## Au2RhSr8 (space group C2/m)
HSE06 results
density of states N(E) averaged over approximately EF ± 0.4 eV: 0.580 states/eV per atom

## L12 MnNi3 (space group Pm-3m)
r²SCAN results
density of states N(E) averaged over approximately EF ± 0.4 eV: 0.648 states/eV per atom
spin polarization ratio near the Fermi energy: -29.74 %
G_VRH: 95.98 GPa
Young's modulus E in the Hill approximation: 245.8 GPa
C11: 257.4 GPa
C12: 150.8 GPa

## Sn2GaPtBa (space group I4mm)
rMS-RPBEl results
density of states N(E) averaged over approximately EF ± 0.4 eV: 0.368 states/eV per atom

## GaRhLa (space group P4/nmm)
r²SCAN results
density of states N(E) averaged over approximately EF ± 0.4 eV: 0.676 states/eV per atom

## Cu3Zn (space group I4/mmm)
HSE06 results
density of states N(E) averaged over approximately EF ± 0.4 eV: 0.226 states/eV per atom

## Ag2P2O7 (space group C2/m), neutral O vacancy (site 3 of 3), 33-atom cell
mBEEF results
density of states N(E) averaged over approximately EF ± 0.4 eV: 0.300 states/eV per atom

## SnNi6Y12 (space group Im-3), Pd replacing Ni (PdNi), 1 out of 12
PBEsol results
density of states N(E) averaged over approximately EF ± 0.4 eV: 0.835 states/eV per atom

## Heusler GaMnCo2 (space group Fm-3m), Ni replacing Ga (NiGa), 25% Ni doping
PBEsol+SOC results
density of states N(E) averaged over approximately EF ± 0.4 eV: 0.912 states/eV per atom
M_tot per cell: 18.74 μ_B
maximum site-projected spin moment: 2.682 μ_B
largest single-atom μ_orb (magnitude): 0.069 μ_B

## Ga6NAs4Sb (space group Cm), neutral As vacancy (site 4 of 4), 36-atom cell
r²SCAN results
density of states N(E) averaged over approximately EF ± 0.4 eV: 0.125 states/eV per atom

## Ni3Pd2 (space group Pm)
r²SCAN results
density of states N(E) averaged over approximately EF ± 0.4 eV: 0.891 states/eV per atom
spin polarization ratio near the Fermi energy: -66.21 %
maximum site-projected spin moment: 1.005 μ_B

## Mn3Ge (space group Pm-3n)
r²SCAN results
density of states N(E) averaged over approximately EF ± 0.4 eV: 0.584 states/eV per atom
spin polarization ratio near the Fermi energy: -47.98 %
maximum site-projected spin moment: 3.701 μ_B
lab value: Mn3Ge (D0_19, P63/mmc): ordered moment 2.4 μB (for Mn, 77 K, composition Mn3.4Ge)

## AuTa4SiC2 (space group P-6m2)
r2SCAN+SOC results
density of states N(E) averaged over approximately EF ± 0.4 eV: 0.395 states/eV per atom

## Sr4YSe5 (space group I4/m), Hf substituting for Sr, 1 in 16
optB88-vdW results
density of states N(E) averaged over approximately EF ± 0.4 eV: 0.262 states/eV per atom

## NbTaV2O8 (space group Cmm2)
TPSS results
density of states N(E) averaged over approximately EF ± 0.4 eV: 0.280 states/eV per atom
spin polarization ratio near the Fermi energy: 98.43 %
maximum site-projected spin moment: 1.766 μ_B

## Tl2AgPdCl6 (space group I4/m), Cd replacing Tl (CdTl), 1 out of 6
PBEsol results
density of states N(E) averaged over approximately EF ± 0.4 eV: 0.227 states/eV per atom

## Al2Zn13 (space group R-3m), neutral Al-on-Zn antisite (AlZn) (9-fold site), 30-atom supercell
MS1 results
density of states N(E) averaged over approximately EF ± 0.4 eV: 0.262 states/eV per atom